compound; case; theory; average distance between the defect N atom and 2 neighboring O atoms [Å]; net integrated spin magnetization [μB]
baddeleyite-type HfO2; Al_Hf-N_O, defect charge +2, O site with CN = 3, C1 point symmetry; r²SCAN; 1.447; 0